| Compound | System | Theory | Remark | EA (Arrhenius) for volatile product desorption at 250 °C [eV] | log10 k_des (k_des in s⁻¹) for the gaseous product at 250 °C |
|---|---|---|---|---|---|
| methylated amorphous SiO2 with 2.8 Si-CH3/nm² and 1.4 OH/nm² (model of SiOCH) | reaction OH* + OctPO3H2 → C8H18O3P* + H2O (OctPO3H2 = octylphosphonic acid), 2.90 nm² cell, gas at 10 Pa | transition-state theory on HSE06-D3(BJ)//r2SCAN+rVV10 | not checked against measurements; one patch of a glass that a learned potential made; the slab may have a lower form | 0.36 | 11.6 |